Formula & Space group & System & Theory & Remark & Result \\
\hline
SrCo2Ge2 & I4/mmm & (001) surface, ending in Sr over Ge & r²SCAN & - & work function φ 2.67 eV \\
RbPaS3 & Pm-3m, cubic & hole trapped by its own lattice distortion & r²SCAN+rVV10 & no self-trapped carrier was found & polaron binding energy 0.00 eV \\